First-principles data

an SnS-type monolayer of SnSiSSe (Si and S above, Sn and Se below), relaxed from a polar start by r2SCAN+rVV10 (remark: not checked against measurements; another form is lower than the polar one) => effective charge from the dipole moment per metal atom divided by its polar displacement 4.0 e